DFT results

crystal & space group & case & theory & remark & relative change in the (0001) interplanar spacing [%] \\
\hline
Ge2Sn3 & R3m & +1.5% biaxial strain in the (0001) plane & r2SCAN & - & -0.694 \\
Ti$_2$W$_3$ & R$\bar{3}$m & +2% biaxial strain in the (0001) plane & r2SCAN & - & -2.089 \\
Hf$_2$PbC MAX phase & - & +0.75% biaxial strain in the (0001) plane & r2SCAN & - & -0.443 \\
Sr$_2$AsCl & R$\bar{3}$m & +3% biaxial strain in the (0001) plane & r2SCAN & - & -2.887 \\
Y2In2S & R-3m & -1% biaxial strain in the (0001) plane & r2SCAN & - & 0.682 \\
RbAlPH & P6$_3$mc & -3% biaxial strain in the (0001) plane & HSE06 & - & 2.064 \\
Ga2TeSe & R3m & +1.5% biaxial strain in the (0001) plane & HSE06+D3 & - & -2.186 \\
Mg3Zn2O5 & R-3m & -1.6% biaxial strain in the (0001) plane & r2SCAN & - & 0.872 \\
GaAl4AsSb4 & R3m & -1.5% biaxial strain in the (0001) plane & PBEsol & - & 0.855 \\
Ge$_5$SnS$_5$Te & P3m1 & -1.2% biaxial strain in the (0001) plane & rVV10 & doubtful & 1.765 \\
Al$_2$NP & R3m & -2.4% biaxial strain in the (0001) plane & r2SCAN+D3(BJ) & - & 1.069 \\
α-B & R$\bar{3}$m & -1.2% biaxial strain in the (0001) plane & r2SCAN & - & 0.155 \\
Mg$_2$SiO$_4$ & P$\bar{3}$m1 & +3% biaxial strain in the (0001) plane & r2SCAN & - & -1.054 \\
HfZrSe$_3$Te & P3m1 & -1% biaxial strain in the (0001) plane & r2SCAN+rVV10 & - & 0.490 \\
NaCaLaF$_6$ & P3 & -3% biaxial strain in the (0001) plane & r2SCAN & - & 2.570 \\
CoNi$_3$ & R$\bar{3}$m & +2.4% biaxial strain in the (0001) plane & r2SCAN & - & -1.306 \\
InGa$_3$AlSb$_5$ & R3m & +1% biaxial strain in the (0001) plane & r2SCAN & - & -0.480 \\
In$_2$AlP$_3$ & P$\bar{3}$m1 & -1% biaxial strain in the (0001) plane & r2SCAN & - & 0.881 \\
epsilon-InSe & P$\bar{6}$m2 & +2.4% biaxial strain in the (0001) plane & r2SCAN+D3(BJ) & - & -1.867 \\
Ti5S2Se6Te2 & P3m1 & -1% biaxial strain in the (0001) plane & r2SCAN+rVV10 & - & 0.600 \\
In2Ga3NAs4 & R3m & +2% biaxial strain in the (0001) plane & r2SCAN & - & -0.951 \\
ZrSSe & P3m1 & +1% biaxial strain in the (0001) plane & r2SCAN+D3(BJ) & - & -0.465 \\
InAlMo$_2$O$_8$ & P$\bar{3}$m1 & +1% biaxial strain in the (0001) plane & r2SCAN & - & -1.038 \\
Na2LiRhH6 & P-3m1 & -0.8% biaxial strain in the (0001) plane & HSE06 & - & -0.136 \\